orthorhombic ordered PdGe0.5Si0.5 [Pmc21]; DFT (PBEsol); ρ 8.546 g cm⁻³; mean nearest-neighbour (NN) spacing 2.456 Å; cell parameter a 3.498 Å; b-axis lattice constant 6.165 Å; length of lattice vector c 5.651 Å; ⟨d⟩ from the Pd site to its 10 NNs 2.689 Å
tetragonal Zn6S5Se [P-4m2], uniaxially strained by +1.5% along [110]; PET-OMat-S (machine-learned potential); mean atomic volume 20.8 Å^3/atom
wurtzite AlP [P63mc], at 1 GPa; GW (G₀W₀@LDA); calculated Eg (direct) 3.279 eV [measured: AlP (zincblende, F-43m) at ambient pressure: smallest direct gap = 3.62 eV (300 K, excitonic gap, photoluminescence)]
face-centered cubic copper; PBEsol+SOC; electronic DOS in a window of about ±0.2 eV centered on the Fermi energy 0.301 states/eV per atom; average Fermi velocity 10.97 10⁵ m/s
tetragonal PbZrO3 (PZO) [P4mm]; DFT (PBEsol) (remark: without LO-TO splitting); highest-frequency Γ mode without LO–TO splitting 544 cm-1
Sn2Ge2S4TeSe3, sheet, -0.8% biaxial strain in its plane; DFT (LDA); calculated energy gap 0.00 eV
tetragonal Ca3LaSi8 [P-4m2]; DFT (PBE); electronic DOS in a window of about ±0.4 eV centered on the Fermi energy 0.316 states/eV per atom
monoclinic InGa2N3 [Cm]; DFT (PBE) (remark: doubtful: it includes the strain energy of another functional's geometry); formation energy -0.22 eV atom⁻¹
CdHg4ZnSe6 [Cm]; DFT (PBEsol); formation energy -0.34 eV atom⁻¹
In5GaS6, two-dimensional structure, cell parameters taken from In5GaSe6; DFT (PBEsol); mean nearest-neighbour (NN) spacing 2.491 Å; thickness between the outermost atoms 4.890 Å; ⟨d⟩ from the S site to its 3 NNs 2.527 Å
MnFePt6 [P4/mmm], -0.8% biaxial strain in the (100) plane; DFT (PBEsol); magnetic moment 1.09 μ_B/atom
tetragonal ordered Zr0.75Hf0.25O2 [P-4m2]; DFT (PBEsol); formation energy -3.57 eV atom⁻¹
tetragonal RuNiGe2 [P4/mmm]; DFT (PBEsol); electronic DOS in a window of about ±0.2 eV centered on the Fermi energy 0.498 states/eV per atom; average Fermi velocity 4.296 10⁵ m/s
MgCd2ZnO4 [Pm]; DFT (PBEsol); formation energy -1.55 eV atom⁻¹
stishovite (silica), uniaxial [100] strain of +3%, laterally clamped; PET-OMat-S (machine-learned potential); elastic strain energy 8.708 meV per atom; σ_uniaxial (tensile > 0) 10.98 GPa
tetragonal Na2CaOF2 [P4/mmm], uniaxially strained by +1% along [001]; DFT (PBEsol); calculated Eg (direct) 2.233 eV
trigonal ordered Ga0.5Al0.5N [P3m1], uniaxially strained by -1.5% along [11-20]; HSE06@PBE; calculated energy gap 4.36 eV
monoclinic Ti6TaVC4 [Cm], at 9 gigapascals; DFT (PBEsol); electronic DOS in a window of about ±0.4 eV centered on the Fermi energy 0.613 states/eV per atom
cubic CaF2 (calcium fluoride) [Fm-3m], biaxially strained by -2% in the (001) plane; DFT (PBE) (remark: doubtful: it includes the strain energy of another functional's geometry); elastic strain energy 15.76 meV per atom
rhombohedral Cd7Se2Te5 [R3m]; DFT (PBE); ρ 5.464 g cm⁻³; mean nearest-neighbour (NN) spacing 2.786 Å; cell parameter a 4.600 Å; length of lattice vector c 78.75 Å; ⟨d⟩ from the Cd site to its 4 NNs 2.817 Å
hexagonal AuPbO2 [P63/mmc], uniaxially strained by -1.6% along [0001]; DFT (PBE); mean atomic volume 19.0 Å^3/atom
hexagonal InGe [P63/mmc]; PET-MAD-S 1.6 (machine-learned potential); mean atomic volume 24.0 Å^3/atom
tetragonal ordered Ge0.1Si0.9 [I-4], cell parameters taken from SnSi9; DFT (PBEsol) (remark: doubtful); electron effective mass 0.26 m₀
Pb5Se3Te2 [C2/m], -0.5% biaxial strain in the (001) plane; GFN1-xTB (tight binding); elastic strain energy 0.592 meV per atom; average in-plane stress (tensile positive) -0.686 GPa
orthorhombic Ge2N2O [Cmc21], biaxially strained by +1% in the (001) plane; PBE0@PBE; calculated Eg (direct) 4.980 eV
rhombohedral Mg6ZnSe7 [R-3m]; SevenNet-0 (machine-learned potential); formation energy -1.10 eV atom⁻¹
rhombohedral CrFeO3 [R3c]; DFT (PBEsol); maximum atom-resolved spin moment 3.576 Bohr magnetons
tetragonal ordered SnS0.6Te0.4 [I4/mmm]; PET-OMat-S (machine-learned potential); mean atomic volume 28.2 Å^3/atom
monoclinic Al2B3N3P2 [Cm], at 5 gigapascals; GLLB-SC (remark: doubtful); electron effective mass 0.50 m₀
HfTe2 [P-3m1], -3% uniaxial strain along [1-100]; PBE+D3(BJ); electronic DOS in a window of about ±0.2 eV centered on the Fermi energy 0.311 states/eV per atom; average Fermi velocity 5.468 10⁵ m/s; elastic strain energy 5.956 meV per atom; σ_uniaxial (tensile > 0) -2.200 GPa
monoclinic ordered In0.75Ga0.25N [Cm], biaxially strained by -1.2% in the (001) plane; DFT (PBE); elastic strain energy 2.978 meV per atom; average in-plane stress (tensile positive) -2.686 GPa
hexagonal AlNbC2 [P63mc]; PET-OMAD-S (machine-learned potential); B0 152 GPa